DFT results

orthorhombic OsCa₂H₇ [Imm2] was studied in the learned potential PET-MAD, at its own relaxed structure and not DFT's, where its MLIP-relaxed volume equals 10.27 Å³/atom, its ML-potential energy of formation for structures optimised with the same potential equals -0.530 eV atom⁻¹ and its ML-potential decomposition energy (negative if stable, all structures relaxed with the same potential) equals 109 meV atom⁻¹. Within the learned potential PET-MAD, at its own relaxed structure and not DFT's, orthorhombic BiLi [Cmcm] is found to have a MLIP-relaxed volume of 24.72 Å³/atom, a ML-potential energy of formation for structures optimised with the same potential of -0.371 eV atom⁻¹ and a ML-potential decomposition energy (negative if stable, all structures relaxed with the same potential) of 61 meV atom⁻¹. ZnHf4N3 [P63/mmc] was studied in the learned potential PET-MAD, at its own relaxed structure and not DFT's, where its MLIP-relaxed volume equals 13.47 Å³/atom, its ML-potential energy of formation for structures optimised with the same potential equals -1.454 eV atom⁻¹ and its ML-potential decomposition energy (negative if stable, all structures relaxed with the same potential) equals 56 meV atom⁻¹. tetragonal NiCaC [P4₂/mmc] was studied in the learned potential PET-OMATPES, at its own relaxed structure and not DFT's, where its MLIP-relaxed volume equals 15.90 Å³/atom, its ML-potential energy of formation for structures optimised with the same potential equals -0.049 eV atom⁻¹ and its ML-potential decomposition energy (negative if stable, all structures relaxed with the same potential) equals 177 meV atom⁻¹. Within the learned potential PET-MAD, at its own relaxed structure and not DFT's, NaAcIr4 [F-43m] is found to have a MLIP-relaxed volume of 18.60 Å³/atom, a ML-potential energy of formation for structures optimised with the same potential of -0.220 eV atom⁻¹ and a ML-potential decomposition energy (negative if stable, all structures relaxed with the same potential) of 44 meV atom⁻¹. Within the learned potential PET-MAD, at its own relaxed structure and not DFT's, orthorhombic PtTeS [Pca2₁] is found to have a MLIP-relaxed volume of 25.44 Å³/atom, a ML-potential energy of formation for structures optimised with the same potential of -0.308 eV atom⁻¹ and a ML-potential decomposition energy (negative if stable, all structures relaxed with the same potential) of 148 meV atom⁻¹. hexagonal Tc₃ThLuSi [P6₃mc] was studied in the learned potential PET-MAD, at its own relaxed structure and not DFT's, where its MLIP-relaxed volume equals 18.19 Å³/atom, its ML-potential energy of formation for structures optimised with the same potential equals -0.427 eV atom⁻¹ and its ML-potential decomposition energy (negative if stable, all structures relaxed with the same potential) equals 100 meV atom⁻¹. hexagonal Au₂K₂I [P6₃/mmc] was studied in the learned potential PET-MAD, at its own relaxed structure and not DFT's, where its MLIP-relaxed volume equals 34.10 Å³/atom, its ML-potential energy of formation for structures optimised with the same potential equals -0.799 eV atom⁻¹ and its ML-potential decomposition energy (negative if stable, all structures relaxed with the same potential) equals 94 meV atom⁻¹. Rh3InAs [P-6m2] was studied in the learned potential PET-MAD, at its own relaxed structure and not DFT's, where its MLIP-relaxed volume equals 16.71 Å³/atom, its ML-potential energy of formation for structures optimised with the same potential equals -0.236 eV atom⁻¹ and its ML-potential decomposition energy (negative if stable, all structures relaxed with the same potential) equals 276 meV atom⁻¹. orthorhombic Nb₂InO₂Cl₄ [Pmm2] was studied in the learned potential PET-MAD, at its own relaxed structure and not DFT's, where its MLIP-relaxed volume equals 22.97 Å³/atom, its ML-potential energy of formation for structures optimised with the same potential equals -1.788 eV atom⁻¹ and its ML-potential decomposition energy (negative if stable, all structures relaxed with the same potential) equals 83 meV atom⁻¹. Within the learned potential PET-MAD, at its own relaxed structure and not DFT's, monoclinic NbZnO₂N [Cc] is found to have a MLIP-relaxed volume of 11.24 Å³/atom, a ML-potential energy of formation for structures optimised with the same potential of -1.768 eV atom⁻¹ and a ML-potential decomposition energy (negative if stable, all structures relaxed with the same potential) of 84 meV atom⁻¹. cubic Pt₆ThNa₄Ge₆ [Im-3m] was studied in the learned potential PET-MAD, at its own relaxed structure and not DFT's, where its MLIP-relaxed volume equals 19.11 Å³/atom, its ML-potential energy of formation for structures optimised with the same potential equals -0.517 eV atom⁻¹ and its ML-potential decomposition energy (negative if stable, all structures relaxed with the same potential) equals 153 meV atom⁻¹.